| formula | space group | case | theory | remark | isotropic ²⁹Si hyperfine coupling a [MHz] | axial ²⁹Si hyperfine coupling b (A∥ = a + 2b) [MHz] |
|---|---|---|---|---|---|---|
| diamond cubic Si | #227 | pair made of Sb at a substitutional site and Pt at a substitutional site, charge 0, spin 1/2, about Cs symmetry, nucleus: Si with 4 Si at 2.35 to 2.36 Å, 5.91 Å from the atom with the most spin, mean of 2 alike | DD-PBE0 on HSE06 geometries | the isotropic part lacks core polarization | -24.4 | -3.81 |
| 4H-SiC | - | pair made of S incorporated on the C sublattice and Mg incorporated on the Si sublattice, 4H polytype, charge +1, spin 1/2, on the quasi-cubic site of C and the quasi-cubic site of Si, about C1 symmetry, nucleus: Si with 4 C at 1.85 to 1.90 Å, 1.85 Å from the atom with the most spin | r²SCAN on HSE06 geometries | the isotropic part lacks core polarization | 22.8 | -0.36 |